When an O atom (bonded to 2 In and 1 Zn; 2.51 Å from the defect) at interstitial H (charge -1; as H on metal; nearest metals In at 1.8 Å, In at 1.9 Å, Zn at 2.7 Å, Zn at 3.4 Å and In at 3.4 Å) in amorphous indium gallium zinc oxide with an atomic ratio of In:Ga:Zn = 5:1:3 is calculated with HSE06 on r2SCAN geometries (remark: such values missed their lab check; a learned potential made the glass; usually not the lowest form at this charge; includes a lasting rearrangement of the glass), the ¹⁷O quadrupole coupling constant (C_Q) is 5.34 MHz.

When an O atom (of a hydroxyl; neighbours Ga at 1.90 Å (which has 4 O), Zn at 2.08 Å (4 O), Zn at 2.26 Å (5 O); H at 1.012 Å; 1.01 Å from the defect) at interstitial H (charge +1; as a hydroxyl; nearest metals Ga at 2.4 Å, Zn at 2.4 Å, Zn at 2.5 Å, Ga at 2.6 Å and Zn at 2.7 Å) in a-GaZnO (Ga:Zn = 1:5) is calculated with HSE06 on r2SCAN geometries (remark: such values missed their lab check; a learned potential made the glass; the sign means little, as η is near 1), the ¹⁷O quadrupole coupling constant (C_Q) is 4.34 MHz and the η (EFG) is 0.88.

When an O atom (bonded to 1 In, 1 Ga and 1 Zn; 3.58 Å from the defect) at an O vacancy (charge 0; the missing O was bonded to 2 In and 1 Ga; nearest metals In at 1.5 Å, In at 2.0 Å, Ga at 2.1 Å, Ga at 3.2 Å and Zn at 3.4 Å) in amorphous indium gallium zinc oxide with an atomic ratio of In:Ga:Zn = 2:1:2 is calculated with r2SCAN meta-GGA (remark: such values missed their lab check; a learned potential made the glass), the ¹⁷O quadrupole coupling constant (C_Q) is -3.60 MHz and the η (EFG) is 0.52.

When an O atom (bonded to 1 In and 3 Zn; 3.29 Å from the defect) at an O vacancy (charge 0; the missing O was bonded to 1 In and 3 Zn; nearest metals Zn at 1.7 Å, Zn at 1.7 Å, Zn at 1.7 Å, In at 2.5 Å and In at 3.4 Å) in a-InZnO (In:Zn = 1:5) is calculated with HSE06 on r2SCAN geometries (remark: such values missed their lab check; a learned potential made the glass), the ¹⁷O quadrupole coupling constant (C_Q) is 2.63 MHz.

We ran r2SCAN meta-GGA on an O atom (bonded to 3 Ga; 3.05 Å from the defect) at an O vacancy holding two H (charge +2; as one H on metal and a hydroxyl; the missing O was bonded to 1 In, 2 Ga and 1 Zn; nearest metals Ga at 1.8 Å, Ga at 2.3 Å, In at 2.4 Å, Zn at 2.8 Å and Ga at 3.4 Å) in amorphous indium gallium zinc oxide with an atomic ratio of In:Ga:Zn = 2:3:1 (remark: such values missed their lab check; a learned potential made the glass) and found that its ¹⁷O quadrupole coupling constant (C_Q) is 5.96 MHz and its η (EFG) is 0.25.

We ran HSE06 on r2SCAN geometries on an O atom (bonded to 3 In and 1 Ga; to 2 In and 1 Ga without the defect; 3.89 Å from the defect) at an O vacancy (charge +2; the missing O was bonded to 1 In and 2 Ga; nearest metals Ga at 1.9 Å, Ga at 2.1 Å, In at 2.1 Å, In at 3.3 Å and Ga at 3.5 Å) in amorphous In-Ga-Zn oxide (In:Ga:Zn = 3:2:1) (remark: such values missed their lab check; a learned potential made the glass; includes a lasting rearrangement of the glass) and found that its ¹⁷O quadrupole coupling constant (C_Q) is 4.51 MHz.

We ran HSE06 on r2SCAN geometries on an O atom (bonded to 1 Ga and 2 Zn at 1.82 to 2.00 Å) in a-GaZnO (Ga:Zn = 1:2) (defect-free, quenched sample 6) (remark: such values missed their lab check; a learned potential made the glass) and found that its ¹⁷O quadrupole coupling constant (C_Q) is 4.82 MHz.

When an O atom (bonded to 4 In at 2.09 to 2.22 Å) in a-InZnO (In:Zn = 5:1) (defect-free, quenched sample 3) is calculated with HSE06 on r2SCAN geometries (remark: such values missed their lab check; a learned potential made the glass), the ¹⁷O quadrupole coupling constant (C_Q) is -2.92 MHz.